Crystal; Symmetry; System; Theory; Remark; Result
monoclinic O7PbTi3; P2_1/m, #11; -1.5% uniaxial strain along [010]; r2SCAN meta-GGA; -; "longest Ti bond length in the first coordination shell 2.297 Å; mean lateral strain ε_lat 0.582 %"
Mg3HgS4; P-43m; -; r2SCAN meta-GGA; -; calculated E_g^dir 2.393 eV
orthorhombic Co4FePd2Pt3; Pmm2, #25; -; r2SCAN meta-GGA; -; total magnetic moment per atom 1.3 Bohr magnetons per atom
tetragonal AgC2Rb; P4/mmm, #123; -; PET-MAD-S 1.6+D3(BJ) (machine-learned potential); -; "isotropic shear modulus μ (Hill approximation) 14.73 GPa; Hill Young's modulus E_H 38.33 GPa; C11 29.69 GPa; C12 18.18 GPa; C13 1.37 GPa; C33 276.9 GPa"
Ba3Zn2Pb2Ge2; Cm; -; DFT (PBEsol); -; formation energy per atom -0.5 eV per atom
tetragonal CFe2NiZn; P4/mmm, #123; spins parallel; rMS-RPBEl; -; total magnetic moment per atom 0.9 Bohr magnetons per atom
tetragonal Al3Ru2; I4/mmm, #139; +1.5% uniaxial strain along [100]; DFT-LDA; doubtful: the average over energy may be far from the value at the Fermi level itself, and can even change the other way; mean density of states in a window of roughly ±0.2 eV centred on E_F 0.259 states/eV per atom
C24H12B2N4S4; P-1; at 2 GPa; HSE06+D3(BJ); -; lowest optical phonon frequency at Γ (imaginary shown as negative) 44.04 cm⁻¹